DFT results

Crystal & Symmetry & Case & Method & Remark & Ionisation energy [eV] \\
\hline
LuGa(BO$_{3}$)$_{2}$ (10$\bar{1}$4) & R$\bar{3}$, #148 & - & r²SCAN & - & 7.0 \\
BaCd$_{2}$O$_{3}$ (100) & Pmmn, #59 & - & r²SCAN+rVV10 & - & 4.5 \\
InGaN$_{2}$ (102) & I$\bar{4}$2d, #122 & - & r²SCAN & - & 5.5 \\
alpha-Li$_{3}$AlH$_{6}$ (11$\bar{2}$0) & - & - & r²SCAN & - & 4.8 \\
Ca$_{2}$SnSe$_{4}$ (201) & Cmmm, #65 & - & r²SCAN+rVV10 & - & 5.3 \\
Sr2Ca2As2O & I4/mmm & (001) surface & r²SCAN & - & 3.0 \\
Al$_{2}$AsP (112) & P$\bar{4}$m2, #115 & - & r²SCAN+rVV10 & - & 5.8 \\
Mn$_{3}$Si$_{2}$Se$_{6}$ (0001) & P$\bar{3}$1c, #163 & - & r²SCAN & - & 5.3 \\
Sr2MgH6 & P-3m1 & (0001) surface & r²SCAN & - & 3.9 \\
AgIn$_{3}$P$_{2}$Se$_{2}$ (001) & P$\bar{4}$m2, #115 & - & r²SCAN+rVV10 & - & 6.0 \\
MgBeSi$_{2}$P$_{4}$ (100) & I$\bar{4}$, #82 & - & r²SCAN & - & 5.0 \\
Tl$_{4}$SI$_{2}$ (041) & Pbam, #55 & - & r²SCAN+rVV10 & - & 5.0 \\
chalcopyrite CuBSe2 & I-42d & (110) surface & r²SCAN & - & 5.3 \\
Li$_{3}$FeSi$_{2}$O$_{7}$ (10$\bar{1}$0) & P6$_{3}$, #173 & - & r²SCAN & - & 5.3 \\
NaPrTe2 & R-3m & (0001) surface & r²SCAN+rVV10 & 4f levels left out & 3.6 \\
ilmenite-type NiMnO$_{3}$ (0001) & - & - & r²SCAN+U & - & 5.8 \\
calcium ferrite-type CaAl$_{2}$O$_{4}$ (100) & - & - & r²SCAN & - & 3.4 \\
ZnAl$_{2}$O$_{4}$ spinel (100) & - & - & r²SCAN & - & 6.1 \\
Ca$_{2}$BiMnO$_{6}$ (010) & Cmc2$_{1}$, #36 & - & r²SCAN & - & 5.8 \\
BaAl$_{2}$Sb$_{2}$O$_{7}$ (0001) & R32, #155 & - & r²SCAN & - & 4.8 \\
KBiS$_{2}$ (10$\bar{1}$4) & R$\bar{3}$m, #166 & - & r²SCAN & - & 4.7 \\
Hg$_{2}$CdTeS$_{2}$ (100) & Cmc2$_{1}$, #36 & - & r²SCAN+rVV10 & - & 5.3 \\
Ba2O(OH)2 & R-3m & (0001) surface & r²SCAN & - & 4.2 \\
CaO (100) & - & - & r²SCAN & - & 4.2 \\
SrICl (001) & Pnma, #62 & - & r²SCAN+rVV10 & - & 7.1 \\
Ca$_{2}$AlCrO$_{5}$ (010) & Ima2, #46 & - & r²SCAN & - & 4.8 \\
chalcopyrite MgSnAs$_{2}$ (110) & I$\bar{4}$2d, #122 & - & r²SCAN & - & 5.4 \\
Mg$_{2}$HgTe$_{3}$ (010) & Cc, #9 & - & r²SCAN & - & 5.8 \\
BeAlH$_{5}$ (101) & P2$_{1}$, #4 & - & r²SCAN & - & 7.4 \\
Cu$_{2}$HgGeTe$_{2}$Se$_{2}$ (100) & C2, #5 & - & r²SCAN+rVV10 & - & 4.9 \\
Pd2SeI2 & I41/amd & (110) surface & r²SCAN+rVV10 & - & 6.0 \\
tetragonal Na$_{3}$PS$_{4}$ (101) & - & - & r²SCAN & - & 4.5 \\